{"formula": "magnesium gallium aluminum oxide Mg2Ga3AlO8", "sg": "R3m, No. 160", "case": "-2.25% equibiaxial strain in (0001)", "xc": "r2SCAN", "unit-cell edge length a [Å]": 5.712, "cell parameter along the c axis [Å]": 14.47, "density [g cm⁻³]": 5.026, "mean nearest-neighbor separation [Å]": 1.882, "minimum distance from O to its nearest neighbors [Å]": 1.801, "d_max from O to its first coordination shell [Å]": 2.054}
{"formula": "lanthanum nickel oxide LaNiO4", "sg": "P-1, No. 2", "case": "-1% axial strain in the [001] direction", "xc": "PBEsol", "unit-cell edge length a [Å]": 3.922, "cell parameter along the b axis [Å]": 3.944, "cell parameter along the c axis [Å]": 5.767, "density [g cm⁻³]": 5.685, "mean nearest-neighbor separation [Å]": 1.775, "minimum distance from La to its nearest neighbors [Å]": 2.416}
{"formula": "indium gallium nitride InGaN2", "sg": "I-42d, No. 122", "xc": "r2SCAN", "unit-cell edge length a [Å]": 4.777, "cell parameter along the c axis [Å]": 9.380, "density [g cm⁻³]": 6.596, "mean nearest-neighbor separation [Å]": 2.011}
{"formula": "KLaO2", "sg": "R-3m", "case": "at 5 GPa", "xc": "PBEsol", "unit-cell edge length a [Å]": 3.641, "cell parameter along the c axis [Å]": 17.83, "density [g cm⁻³]": 5.110, "mean nearest-neighbor separation [Å]": 2.500, "minimum distance from O to its nearest neighbors [Å]": 2.413, "d_max from O to its first coordination shell [Å]": 2.413, "experiment": "KLaO2 (α-NaFeO2 type, R-3m) at ambient pressure: a = 3.7, c = 18.71 Å (X-ray powder diffraction), density = 4.68 g/cm³ (powder, directly measured, not X-ray density)"}
{"formula": "calcium lanthanum niobium oxide Ca2LaNbO6", "sg": "R3, No. 146", "case": "pressurized to 8 GPa", "xc": "r2SCAN", "unit-cell edge length a [Å]": 5.699, "cell parameter along the c axis [Å]": 14.44, "density [g cm⁻³]": 5.002, "mean nearest-neighbor separation [Å]": 2.072, "minimum distance from O to its nearest neighbors [Å]": 1.941, "d_max from O to its first coordination shell [Å]": 2.350}
{"formula": "BeSe", "sg": "P42/mnm", "xc": "r2SCAN", "unit-cell edge length a [Å]": 6.274, "cell parameter along the c axis [Å]": 3.669, "density [g cm⁻³]": 4.047, "mean nearest-neighbor separation [Å]": 2.215, "minimum distance from Se to its nearest neighbors [Å]": 2.215, "d_max from Se to its first coordination shell [Å]": 2.263, "experiment": "BeSe (sphalerite, F-43m): density = 4.315 g/cm³"}
{"formula": "Mg2TiTaN4", "sg": "P2/m", "xc": "r2SCAN", "unit-cell edge length a [Å]": 5.253, "cell parameter along the b axis [Å]": 3.037, "cell parameter along the c axis [Å]": 5.358, "density [g cm⁻³]": 6.852, "mean nearest-neighbor separation [Å]": 2.138, "lattice angle β of the conventional cell [degrees]": 109.0}
{"formula": "cinnabar-phase CdTe", "case": "-0.5% axial strain in the [1-100] direction", "xc": "r2SCAN", "unit-cell edge length a [Å]": 4.546, "cell parameter along the c axis [Å]": 10.49, "density [g cm⁻³]": 6.351, "mean nearest-neighbor separation [Å]": 2.868, "minimum distance from Cd to its nearest neighbors [Å]": 2.868, "d_max from Cd to its first coordination shell [Å]": 2.873, "experiment": "unstrained CdTe (cubic, F-43m): density = 5.86 g/cm³"}
{"formula": "ZrSn2S3Se3", "sg": "P3m1, No. 156", "xc": "r²SCAN+D3(BJ)", "unit-cell edge length a [Å]": 3.744, "cell parameter along the c axis [Å]": 18.20, "density [g cm⁻³]": 4.972, "mean nearest-neighbor separation [Å]": 2.632, "minimum distance from Se to its nearest neighbors [Å]": 2.684, "d_max from Se to its first coordination shell [Å]": 2.689}
{"formula": "Nb-Al compound Nb2Al", "sg": "P6_3/mmc, No. 194", "xc": "r2SCAN", "unit-cell edge length a [Å]": 4.671, "cell parameter along the c axis [Å]": 5.458, "density [g cm⁻³]": 6.852, "mean nearest-neighbor separation [Å]": 2.708, "experiment": "Nb2Al (P42/mnm): density = 6.895 g/cm³ (X-ray)"}
{"formula": "chalcopyrite AgGaS2", "case": "-3% equibiaxial strain in (110)", "xc": "HSE06", "unit-cell edge length a [Å]": 5.769, "cell parameter along the c axis [Å]": 10.15, "density [g cm⁻³]": 4.761, "mean nearest-neighbor separation [Å]": 2.332, "minimum distance from Ag to its nearest neighbors [Å]": 2.528, "d_max from Ag to its first coordination shell [Å]": 2.566, "experiment": "unstrained AgGaS2 (I-42d): density = 4.58 g/cm³; unstrained AgGaS2 (chalcopyrite, I-42d): a = 5.755, c = 10.28 Å (298 K)"}
{"formula": "RbTaSCl4", "sg": "C2, No. 5", "case": "+2% equibiaxial strain in (010)", "xc": "PBEsol", "unit-cell edge length a [Å]": 11.84, "cell parameter along the b axis [Å]": 5.037, "cell parameter along the c axis [Å]": 7.167, "density [g cm⁻³]": 3.685, "mean nearest-neighbor separation [Å]": 2.463, "minimum distance from Cl to its nearest neighbors [Å]": 2.364}